Q: What does GGA-PBEsol give for Ga$_3$AlIn$_2$N$_6$ in P31m?
A: The calculated smallest direct gap is 1.227 eV.

Q: What does MACE-MPA-0 (machine-learned potential) give for TaNbO$_4$ in P$\bar{4}$2$_1$m ([001]–[100] shear strain: +2.25%)?
A: The ΔE vs. the undeformed cell is 1.331 meV atom⁻¹ and the shearing stress is 1.560 GPa.